Computed values

ScAg2 (I4/mmm), +1.5% uniaxial strain along [110], other dimensions held / PET-OMat-S (machine-learned potential) / E_strained − E_unstrained 1.963 meV atom⁻¹ / uniaxial stress (+ tensile, − compressive) 2.208 GPa
In6NP3Sb2 (P3m1), -2.4% uniaxial strain along [1-100], other dimensions held / PBE / E_strained − E_unstrained 4.287 meV atom⁻¹ / uniaxial stress (+ tensile, − compressive) -2.045 GPa
Ta2O5 (Pmmn), -3% uniaxial strain along [001] / PET-OMAD-S (machine-learned potential) (remark: doubtful) / E_strained − E_unstrained 27.81 meV atom⁻¹ / uniaxial stress (+ tensile, − compressive) -20.20 GPa
GaAlO3 (Cm), -1.5% uniaxial strain along [001] / MACE-MPA-0 (machine-learned potential) / E_strained − E_unstrained 1.824 meV atom⁻¹ / uniaxial stress (+ tensile, − compressive) -3.822 GPa
MgZn₂O₃ (Imm2, No. 44), +1.6% biaxial strain parallel to (001) / LDA / E_strained − E_unstrained 1.505 meV atom⁻¹ / mean biaxial stress (tension positive) 1.238 GPa
MnFePtNi₉ (Amm2, No. 38), +2.4% biaxial strain parallel to (001) / SevenNet-0 (machine-learned potential) / E_strained − E_unstrained 11.87 meV atom⁻¹ / mean biaxial stress (tension positive) 6.869 GPa
Zn2As2O7 (C2/m), +1% uniaxial strain along [010] / CHGNet 0.3.0 (machine-learned potential) / E_strained − E_unstrained 0.236 meV atom⁻¹ / uniaxial stress (+ tensile, − compressive) 0.587 GPa
C16 Zr₂Ni, +1.6% biaxial strain parallel to (001), zero out-of-plane strain / MACE-MPA-0 (machine-learned potential) / E_strained − E_unstrained 8.027 meV atom⁻¹ / mean biaxial stress (tension positive) 4.169 GPa
Rh₅B₄ (P6₃/mmc, No. 194), [11-20] axis strained uniaxially by -0.5% / PBEsol / E_strained − E_unstrained 0.176 meV atom⁻¹ / uniaxial stress (+ tensile, − compressive) -0.957 GPa
Al₂MnNi (P4/mmm, No. 123), -3% biaxial strain parallel to (100) / MACE-MPA-0 (machine-learned potential) / E_strained − E_unstrained 14.56 meV atom⁻¹ / mean biaxial stress (tension positive) -6.058 GPa
MnNiF₄ (Cmmm, No. 65), +2.25% biaxial strain parallel to (100), zero out-of-plane strain / MACE-MPA-0 (machine-learned potential) / E_strained − E_unstrained 10.77 meV atom⁻¹ / mean biaxial stress (tension positive) 5.670 GPa
Co2HfSi2 (I4/mmm), +1.6% biaxial strain in the (001) plane, other dimensions held / MACE-MPA-0 (machine-learned potential) / E_strained − E_unstrained 8.565 meV atom⁻¹ / mean biaxial stress (tension positive) 6.136 GPa
PbZrO₃ (Amm2, No. 38), +2% biaxial strain parallel to (001) / PBE / E_strained − E_unstrained 8.647 meV atom⁻¹ / mean biaxial stress (tension positive) 4.732 GPa
Sr₂ZnN₂ (I4/mmm, No. 139), +2% biaxial strain parallel to (001), zero out-of-plane strain / PET-MAD-S 1.6 (machine-learned potential) / E_strained − E_unstrained 6.918 meV atom⁻¹ / mean biaxial stress (tension positive) 2.767 GPa
CrTiN2 (P4/mmm), +2.4% uniaxial strain along [001] / MACE-MPA-0 (machine-learned potential) / E_strained − E_unstrained 5.260 meV atom⁻¹ / uniaxial stress (+ tensile, − compressive) 7.547 GPa
TiO₂ (P3₁21, No. 152), [11-20] axis strained uniaxially by +0.5% / rigid-ion Morse (force field) / E_strained − E_unstrained 0.093 meV atom⁻¹ / uniaxial stress (+ tensile, − compressive) 0.320 GPa
WMo₃S₄Se₄ (P3m1, No. 156), -1.2% biaxial strain parallel to (0001) / PBE+D3(BJ) / E_strained − E_unstrained 4.566 meV atom⁻¹ / mean biaxial stress (tension positive) -3.193 GPa
VFeP₂S₆ (C2, No. 5), +2% biaxial strain parallel to (001) / r²SCAN+rVV10 (remark: doubtful: it includes the strain energy of another functional's geometry) / E_strained − E_unstrained 12.62 meV atom⁻¹
SnGe₄SiN₈ (C2/m, No. 12), -1.2% biaxial strain parallel to (010) / PET-OMAD-S (machine-learned potential) / E_strained − E_unstrained 4.496 meV atom⁻¹ / mean biaxial stress (tension positive) -6.230 GPa
AlBN2 (P-4m2), -2% biaxial strain in the (100) plane / PET-OMAD-S+D3(BJ) (machine-learned potential) / E_strained − E_unstrained 13.23 meV atom⁻¹ / mean biaxial stress (tension positive) -13.75 GPa
TiTaNbCo₉ (P4mm, No. 99), +2.4% biaxial strain parallel to (001), zero out-of-plane strain / PBEsol (remark: doubtful) / E_strained − E_unstrained 21.53 meV atom⁻¹
Ni3Cu (I4/mmm), -1.5% uniaxial strain along [110] / SevenNet-l3i5 (machine-learned potential) / E_strained − E_unstrained 1.719 meV atom⁻¹ / uniaxial stress (+ tensile, − compressive) -3.404 GPa
ordered Si₂.₂₅Ge₀.₇₅N₄ (P1, No. 1), -0.5% biaxial strain parallel to (100) / PET-OMat-S (machine-learned potential) / E_strained − E_unstrained 0.761 meV atom⁻¹ / mean biaxial stress (tension positive) -2.183 GPa
half-Heusler ScNiBi (F-43m), -0.8% biaxial strain in the (001) plane / PBEsol / E_strained − E_unstrained 1.773 meV atom⁻¹ / mean biaxial stress (tension positive) -1.741 GPa
HfTi₂V₂N₅ (R3m, No. 160), +1.6% biaxial strain parallel to (0001) / SevenNet-l3i5 (machine-learned potential) / E_strained − E_unstrained 7.001 meV atom⁻¹ / mean biaxial stress (tension positive) 7.234 GPa
ordered Sn₀.₅Ge₀.₂₅Si₀.₂₅ (P-4m2, No. 115), +1% biaxial strain parallel to (001) / r²SCAN+rVV10 / E_strained − E_unstrained 1.770 meV atom⁻¹ / mean biaxial stress (tension positive) 1.014 GPa
cubic K2SiF6 (Fm-3m), +1% biaxial strain in the (001) plane / PBE / E_strained − E_unstrained 0.385 meV atom⁻¹ / mean biaxial stress (tension positive) 0.319 GPa
BaPbZr₂O₆ (Pmm2, No. 25), +1.5% biaxial strain parallel to (010) / PET-OMat-S+D3(BJ) (machine-learned potential) / E_strained − E_unstrained 5.349 meV atom⁻¹ / mean biaxial stress (tension positive) 3.596 GPa
Li₂SrTaNbO₇ (I4mm, No. 107), [001] axis strained uniaxially by -3% / MACE-MPA-0 (machine-learned potential) / E_strained − E_unstrained 2.958 meV atom⁻¹ / uniaxial stress (+ tensile, − compressive) -2.534 GPa
Li₄SrN₂ (I4₁/amd, No. 141), -1.5% biaxial strain parallel to (001), zero out-of-plane strain / PET-MAD-S 1.6+D3(BJ) (machine-learned potential) / E_strained − E_unstrained 2.724 meV atom⁻¹ / mean biaxial stress (tension positive) -2.218 GPa
rock-salt RbF (Fm-3m, No. 225), -3% biaxial strain parallel to (110), zero out-of-plane strain / PBE / E_strained − E_unstrained 8.395 meV atom⁻¹ / mean biaxial stress (tension positive) -2.037 GPa
Zn6S5Se (P-4m2), +4.5% uniaxial strain along [110] / PBE (remark: doubtful: it includes the strain energy of another functional's geometry) / E_strained − E_unstrained 1.526 meV atom⁻¹